Calculated properties

When Ag2P2Pb (Cmcm, #63) is calculated with DFT (r2SCAN), the density is 7.41 g/cm³, the energy above competing phases is 99 meV/atom and the states at Fermi level is 0.41 per eV per atom. We ran DFT (r2SCAN) on chalcopyrite As2CdSi and found that its density is 5.04 g/cm³, its energy above competing phases is -48 meV/atom and its cohesive energy is 3.07 eV/atom. When As2CdSi (I-42d) is measured, the density is 5.12 g/cm³ (chalcopyrite, X-ray density, X-ray diffraction). When Ca4O19Ta6 (I23, #197) is calculated with DFT (r2SCAN), the net magnetic moment is 0.00 μB/atom. We ran DFT (r2SCAN) on a (120)-oriented surface of Hf8N (Pnnm, #58) and found that its surface energy is 2.23 J/m2. When HfO2 (P-3m1, #164) is calculated with r2SCAN+rVV10, the calculated band gap is 4.92 eV. As measured, HfO2 (amorphous) has a band gap of 5.7 eV (electron energy loss spectroscopy). When orthorhombic Mo2O8Zr is calculated with hybrid DFT (HSE06), the complexity factor of the electrons in HSE06 is 1, the electron mass in HSE06, in the lightest direction is 0.67 mₑ, the electron mass in HSE06, in the heaviest direction is 1.67 mₑ, the least vertical distance from the electrons' band to the next, near its edge, in HSE06 is 0.15 eV, the assured complexity factor of the electrons in HSE06 is 1 and the assured density-of-states mass of the electrons in HSE06 is 0.99 mₑ. We ran r2SCAN+rVV10 on Mg5N6OP2 (Cmc21, #36) and found that its density is 3.11 g/cm³ and its cohesive energy is 4.83 eV/atom. When Cu2Se3SiTeZn (Cm, #8) is calculated with hybrid DFT (HSE06), the calculated least direct gap is 1.34 eV.